Calculated properties

We ran HSEsol on Sn3TiO8 (Immm) (uniaxial strain ε = -1.5% along [100]) and found that its computed direct band gap is 3.406 eV.
We ran r2SCAN+rVV10 on WNbS4 (P-6m2) and found that its formation energy per atom is -1.12 eV atom⁻¹.
We ran DFT-PBE on NiCoFe14 (Cmmm) ((001) in-plane biaxial strain of -0.5%) and found that its largest Co–ligand distance in the first coordination shell is 2.453 Å and its lattice strain perpendicular to the (001) planes is 0.355 %.
We ran PBE+U on LiCrF4 (I41/amd) (remark: doubtful) and found that its reciprocal of the direction-averaged inverse hole effective mass is 1.763 m_0.
When CuNaS (P4/nmm) is calculated with DFT (LDA) (remark: without LO-TO splitting), the highest-frequency Γ mode without LO–TO splitting is 282 cm⁻¹.
We ran DFT (r2SCAN) on CdS (P63mc) and found that its effective mass of electrons is 0.14 m_0. When CdS (phase not stated) is measured, the electron mass is 0.21 m_e (averaged effective mass).
When Hg2CdMg2Te5 (I-4m2) is calculated with DFT-PBE, the reciprocal of the direction-averaged inverse hole effective mass is 0.178 m_0.
We ran PBE+rVV10L on SnV3Ge4 (P-43m) and found that its volume is 24.5 Å³/atom.
When a 2D sheet of CaH2O2 (biaxially strained in plane by +1.5%) is calculated with MACE-MPA-0 (machine-learned potential), the strain-induced change in total energy is 1.796 meV/atom and the average in-plane stress σ_2D (+ tensile, − compressive) is 0.828 N/m.
When InHF (F-43m) is calculated with SevenNet-0 (machine-learned potential), the volume is 13.8 Å³/atom.
We ran PBE+D3(BJ) on MoTaS2Se2 (P-6m2) ((0001) in-plane biaxial strain of -1.5%) and found that its volume is 18.7 Å³/atom.
We ran PBE0@PBE on cristobalite-type AlPO4 (I-4) (constrained to the AlAsO4 lattice) and found that its computed direct band gap is 8.146 eV.
When Ti3Pb2CaO9 (P4mm) is calculated with DFT-PBEsol, the effective mass of electrons is 0.72 m_0.
We ran DFT-PBEsol on GaTlPAs (Pmm2) and found that its unit-cell parameter a is 4.080 Å, its b lattice parameter is 4.122 Å, its c is 5.893 Å, its D_calc is 6.366 g/cc and its mean nearest-neighbour distance is 2.467 Å.
We ran DFT-PBE on Ga3InAs2Sb2 (P3m1) ((0001) in-plane biaxial strain of +1.6%) and found that its unit-cell parameter a is 4.360 Å, its c is 14.15 Å, its D_calc is 5.114 g/cc, its mean nearest-neighbour distance is 2.617 Å, its shortest Ga–X distance (X in the first shell) is 2.516 Å and its largest Ga–ligand distance in the first coordination shell is 2.707 Å.
We ran revPBE on monoclinic HfO2 (P21/c) (remark: doubtful: it includes the strain energy of another functional's geometry) and found that its formation energy per atom is -3.32 eV atom⁻¹. In the lab, HfO2 (P21/c) shows a formation enthalpy of -1144.7 kJ/mol (monoclinic, 298 K).